{"formula": "tetragonal NbP (niobium phosphide)", "sg": "I41md, #109", "case": "self-supporting film (orientation (100), thickness 0.67 nm), 4 monolayers", "xc": "DFT-r2SCAN", "remark": "not checked against measurements", "excess energy over the bulk crystal (0 K) [eV/atom]": 0.806, "excess energy per nominal surface area (0 K) [J/m²]": 2.69}
{"formula": "cubic Ir (iridium)", "sg": "Fm-3m, #225", "case": "self-supporting film (orientation (100), thickness 0.96 nm), 5 monolayers", "xc": "DFT-r2SCAN", "remark": "not checked against measurements", "excess energy over the bulk crystal (0 K) [eV/atom]": 0.577, "excess energy per nominal surface area (0 K) [J/m²]": 3.11}